DFT results

| crystal | system | theory | remark | result |
|---|---|---|---|---|
| interstitial In in amorphous TaB2 | relaxed from the largest voids, mean over sites | RPBE on r²SCAN geometries | the same calculation in r2SCAN missed its lab check; a learned potential made the glass; other atoms move most in some hops; single hops understate the barrier to diffusion | barrier of the easiest single hop 2.17 eV; solution energy at the easiest hop's saddle (against bulk In) 5.94 eV |
| interstitial Au in amorphous Ru50Ti50 | relaxed from the largest voids, mean over sites | RPBE on r²SCAN geometries | the same calculation in r2SCAN missed its lab check; a learned potential made the glass; other atoms move most in some hops; single hops understate the barrier to diffusion | barrier of the easiest single hop 1.09 eV |
| interstitial Hf in amorphous WSi2 | relaxed from the largest voids, mean over sites | RPBE on r²SCAN geometries | the same calculation in r2SCAN missed its lab check; a learned potential made the glass; single hops understate the barrier to diffusion | barrier of the easiest single hop 1.53 eV; solution energy at the easiest hop's saddle (against bulk Hf) 0.42 eV |